Computed values

orthorhombic CoTeI (space group #59)
functional: r²SCAN+rVV10
worst-axis resistivity scaling figure of merit ρ$_0$ × λ: 166 ×10⁻¹⁶ Ω m²

monoclinic Ir$_4$Fe$_3$W (space group #12)
functional: r²SCAN
worst-axis resistivity scaling figure of merit ρ$_0$ × λ: 16.1 ×10⁻¹⁶ Ω m²
spin polarization P of the electric current: 32 %

triclinic Ag$_5$BaS$_4$ (space group #2)
functional: r²SCAN+rVV10
worst-axis resistivity scaling figure of merit ρ$_0$ × λ: 257 ×10⁻¹⁶ Ω m²
spin polarization P of the electric current: -37 %

tetragonal Sc$_2$Ba$_2$Sb$_2$S (space group #139)
functional: r²SCAN+rVV10
worst-axis resistivity scaling figure of merit ρ$_0$ × λ: 51.4 ×10⁻¹⁶ Ω m²
spin polarization P of the electric current: 12 %

orthorhombic Ni$_2$As (space group #36)
functional: r²SCAN
worst-axis resistivity scaling figure of merit ρ$_0$ × λ: 23.8 ×10⁻¹⁶ Ω m²

orthorhombic ReSrO$_2$N (space group #51)
functional: r²SCAN
worst-axis resistivity scaling figure of merit ρ$_0$ × λ: 107 ×10⁻¹⁶ Ω m²

hexagonal GaCa$_2$ (space group #189)
functional: r²SCAN
worst-axis resistivity scaling figure of merit ρ$_0$ × λ: 76.2 ×10⁻¹⁶ Ω m²

monoclinic RuCuCa$_2$O$_6$ (space group #5)
functional: r²SCAN+U
worst-axis resistivity scaling figure of merit ρ$_0$ × λ: 701 ×10⁻¹⁶ Ω m²
spin polarization P of the electric current: 100 %